DFT results

According to transition-state theory on optB88-vdW//r2SCAN+rVV10, the reaction Ru(C6H6)(chd) → Ru(chd)* + C6H6* (Ru(C6H6)(chd) = (benzene)(1,3-cyclohexadiene)ruthenium) at a full inhibitor layer of bis(dimethylamino)dimethylsilane (bound by SiMe2(NMe2)2 → SiC4H12N* + C2H6N*; 1.1 per nm²) on clean TiN(100) (1.78 nm² supercell, gas pressure 10 Pa) (remark: not checked against measurements; a by-product's leaving isn't counted; an unconfirmed saddle; its electronic state is in doubt; the product can fall back, so it assumes a further step that takes 1 s; with estimated vibrations) has a log10 of the net turnover frequency in s⁻¹ at 150 °C, neglecting competing reactions of -11.5, a log10 of the net turnover frequency in s⁻¹ at 250 °C, neglecting competing reactions of -9.7 and a log10 of the net turnover frequency in s⁻¹ at 350 °C, neglecting competing reactions of -9.8.
At the transition-state theory on rev-vdW-DF2//r2SCAN+rVV10 level, the reaction Ru(chd)(CO)3 → Ru(chd)(CO)2* + CO (Ru(chd)(CO)3 = tricarbonyl(1,3-cyclohexadiene)ruthenium) at a full inhibitor layer of butylphosphonic acid (bound by BuPO3H2 + OH* → PC4H10O3* + H2O; 3.4 per nm²), less one molecule per cell, on a-SiO<sub>2</sub> slab with 4.1 surface OH per nm² (1.45 nm² supercell, gas pressure 10 Pa) (remark: not checked against measurements; from a constrained structure, not a true saddle; one patch of a glass that a learned potential made; the slab has a lower form; with estimated vibrations) shows a log10 of the net turnover frequency in s⁻¹ at 150 °C, neglecting competing reactions of -19.7, a log10 of the net turnover frequency in s⁻¹ at 250 °C, neglecting competing reactions of -16.0 and a log10 of the net turnover frequency in s⁻¹ at 350 °C, neglecting competing reactions of -13.4.
At the transition-state theory on r2SCAN+rVV10 level, the reaction HfCl4 → HfCl3* + Cl* at a full inhibitor layer of HCOOH (bound by HCOOH → CHO2* + ½ H2; 7.6 per nm²) on bare Ru(0001) surface (1.57 nm² supercell, gas pressure 10 Pa) (remark: not checked against measurements; from a constrained structure, not a true saddle; the inhibitors move aside, over an unknown barrier; the product can fall back, so it assumes a further step that takes 1 s; with estimated vibrations) shows a log10 of the net turnover frequency in s⁻¹ at 150 °C, neglecting competing reactions of -8.4, a log10 of the net turnover frequency in s⁻¹ at 250 °C, neglecting competing reactions of -9.2 and a log10 of the net turnover frequency in s⁻¹ at 350 °C, neglecting competing reactions of -9.8.
According to transition-state theory on r2SCAN+rVV10, the reaction [C6H4N3]* + MoCl5 → Cl* + [C6H4N3]MoCl4 at a full inhibitor layer of benzotriazole (bound by benzotriazole + OH* → C6H4N3* + H2O; 3.6 per nm²) on amorphous Al2O3 with 7.2 OH per nm² (1.11 nm² cell, gas at 10 Pa) (remark: not checked against measurements; from a constrained structure, not a true saddle; one patch of a glass that a learned potential made; the slab has a lower form; with estimated vibrations) has a log10 of the net turnover frequency in s⁻¹ at 250 °C, neglecting competing reactions of -19.8, a log10 of the net turnover frequency in s⁻¹ at 400 °C, neglecting competing reactions of -15.9 and a log10 of the net turnover frequency in s⁻¹ at 550 °C, neglecting competing reactions of -13.4.
According to transition-state theory on HSE06-D3(BJ)//r2SCAN+rVV10, the reaction RuCpEt(CO)2 → RuC9H10O2* (in which the surface's Si-N bond parts; RuCpEt(CO)2 = dicarbonyl(cyclopentadienyl)(ethyl)ruthenium) at a full inhibitor layer of acetic acid (bound by AcOH + NH2* → C2H3O2* + NH3; 4.3 per nm²) on amorphous Si<sub>3</sub>N<sub>4</sub> surface with 4.3 NH<sub>2</sub> nm⁻² and 4.3 NH nm⁻² (1.16 nm² supercell, gas pressure 10 Pa) (remark: not checked against measurements; its edge-sharing tetrahedra may be unusually reactive; one patch of a glass that a learned potential made; the product can fall back, so it assumes a further step that takes 1 s; the slab has a lower form; with estimated vibrations) has a log10 of the net turnover frequency in s⁻¹ at 150 °C, neglecting competing reactions of -15.1, a log10 of the net turnover frequency in s⁻¹ at 250 °C, neglecting competing reactions of -13.0 and a log10 of the net turnover frequency in s⁻¹ at 350 °C, neglecting competing reactions of -12.3.
At the transition-state theory on optB88-vdW//r2SCAN+rVV10 level, the reaction [C2H2N3]* + Hf(NMe2)4 → NMe2* + [C2H2N3]Hf(NMe2)3* (Hf(NMe2)4 = tetrakis(dimethylamido)hafnium) at a full inhibitor layer of 1,2,4-triazole (bound by triazole + OH* → C2H2N3* + H2O; 4.2 per nm²) on amorphous HfO2 with 6.7 OH per nm² (1.19 nm² cell, gas at 10 Pa) (remark: not checked against measurements; an unconfirmed saddle; one patch of a glass that a learned potential made; the product can fall back, so it assumes a further step that takes 1 s; with estimated vibrations) shows a log10 of the net turnover frequency in s⁻¹ at 150 °C, neglecting competing reactions of -8.3, a log10 of the net turnover frequency in s⁻¹ at 250 °C, neglecting competing reactions of -10.6 and a log10 of the net turnover frequency in s⁻¹ at 350 °C, neglecting competing reactions of -12.3.
According to transition-state theory on r2SCAN+rVV10, the reaction HfCl4 → HfCl3* + Cl* at a full inhibitor layer of CF3COOH (bound by CF3COOH → C2OF3* + O* + ½ H2; 3.4 per nm²), less one molecule per cell, on bare W(110) surface (1.48 nm² supercell, gas pressure 10 Pa) (remark: not checked against measurements; an unconfirmed saddle; the product can fall back, so it assumes a further step that takes 1 s; with estimated vibrations) has a log10 of the net turnover frequency in s⁻¹ at 150 °C, neglecting competing reactions of 4.2, a log10 of the net turnover frequency in s⁻¹ at 250 °C, neglecting competing reactions of 4.1 and a log10 of the net turnover frequency in s⁻¹ at 350 °C, neglecting competing reactions of 2.8.
At the transition-state theory on optB88-vdW//r2SCAN+rVV10 level, the reaction HfCp(NMe2)3 → Hf(C5H5)(NMe2)2* + NMe2* (HfCp(NMe2)3 = (cyclopentadienyl)tris(dimethylamido)hafnium) at a full inhibitor layer of pyridine (bound by pyridine → C5H4N* + ½ H2; 4.7 per nm²) on bare Cu(111) surface (1.48 nm² supercell, gas pressure 10 Pa) (remark: not checked against measurements; a surface atom is drawn up, over an unknown barrier; from a constrained structure, not a true saddle; the final products' energy is unknown; with estimated vibrations) shows a log10 of the net turnover frequency in s⁻¹ at 150 °C, neglecting competing reactions of -36.3, a log10 of the net turnover frequency in s⁻¹ at 250 °C, neglecting competing reactions of -30.4 and a log10 of the net turnover frequency in s⁻¹ at 350 °C, neglecting competing reactions of -26.4.